Simulation summary

1. Si(100)-(2×1), with one H on each dimer atom, intact adsorbed MoOCl4, coverage 0.85 per nm²: r²SCAN on r²SCAN+rVV10 geometries (remark: partly dissociated, with a bond stretched by over 18%; at best metastable, as a reacted form is lower; a bond of the surface opens) E_vac(with adsorbate) − E_vac(without adsorbate) 1.04 eV
2. chlorine-passivated Si0.5Ge0.5(100)-2×1 surface with a single Cl bonded to every dimer atom, etch step (*Ge)2GeCl2 + HCl(g) → (*Ge)GeCl3 + *GeH (HCl breaking the Ge-Ge back bond; once the site has reacted with 1 HCl), Ge site with initial bond lengths Ge–Cl 2.17 and 2.18 Å, Ge–Ge 2.45 and 2.46 Å, cleavage of the 2.46 Å bond, 1.22 nm² surface cell: r²SCAN+rVV10 (remark: includes the strain of a crowded layer; its k-points omit Γ, so the gap may be too wide; one random arrangement of the alloy) theoretical thin-slab energy gap before the reaction step, taking surface states into account 1.51 eV, theoretical electronic band gap of the thin slab in the transition structure, with surface states included 0.64 eV, theoretical electronic band gap of the product-adsorbed thin slab, with surface states included 1.65 eV